Task: estimate the PBEsol result for HfZr2N3 (space group P-3m1, #164).
Answer: shear modulus 164 GPa and Young's modulus 409 GPa

Task: estimate the r2SCAN result for CuNbN2 (space group R-3m).
Answer: shear modulus 62 GPa and Young's modulus 170 GPa

Q: What does r2SCAN give for Li2MgSnS4 (space group Pmn21, #31)?
A: The shear modulus is 17 GPa and the Young's modulus is 45 GPa.

Q: What does PBEsol give for La3AlGe (space group Pmc21, #26)?
A: The shear modulus is 26 GPa and the Young's modulus is 67 GPa.

Task: estimate the r2SCAN+rVV10 result for Nd3AlSe6 (space group Cmc21, #36).
Answer: shear modulus 25 GPa and Young's modulus 66 GPa

Q: What does r2SCAN+rVV10 give for Hg7Cd8WSe8S8 (space group P1, #1)?
A: The shear modulus is 11 GPa and the Young's modulus is 32 GPa.

Task: estimate the r2SCAN+U result for KCrV2O7 (space group P2/c).
Answer: shear modulus 43 GPa and Young's modulus 108 GPa

Q: What does r2SCAN give for HgSb2O6 (space group P-31m, #162)?
A: The shear modulus is 34 GPa and the Young's modulus is 94 GPa.

Task: estimate the r2SCAN+U result for schafarzikite-type CoSb2O4.
Answer: shear modulus 19 GPa and Young's modulus 52 GPa

Q: What does r2SCAN give for Mg6GaGe2 (space group P-62m, #189)?
A: The shear modulus is 29 GPa and the Young's modulus is 75 GPa.

Q: What does r2SCAN+U give for NaNdFeWO6 (space group P21, #4)?
A: The shear modulus is 54 GPa and the Young's modulus is 142 GPa.

Task: estimate the r2SCAN result for ZrNbNi6 (space group Pmm2, #25).
Answer: shear modulus 77 GPa and Young's modulus 205 GPa

Q: What does PBEsol give for Hf36SnSi17C18 (space group P-6m2, #187)?
A: The shear modulus is 116 GPa and the Young's modulus is 285 GPa.

Q: What does r2SCAN give for ZnOsO4 (space group Cmmm, #65)?
A: The shear modulus is 77 GPa and the Young's modulus is 204 GPa.

Q: What does r2SCAN+U+rVV10 give for CuGa2(SeO3)4 (space group P21/c, #14)?
A: The shear modulus is 20 GPa and the Young's modulus is 49 GPa.

Task: estimate the r2SCAN+U result for LuSc7Cr8Te8O48 (space group P-1, #2).
Answer: shear modulus 95 GPa and Young's modulus 242 GPa